DFT results

Mn5Sn3 (space group P63/mcm), (10-10) surface | r²SCAN (remark: on the second side of (10−10), next to Mn) | barrier to splitting gaseous H2 in r2SCAN 0.207 eV | energy of H2's fragments side by side in r2SCAN -0.01 eV | transition-state energy for splitting H2 in r2SCAN 0.21 eV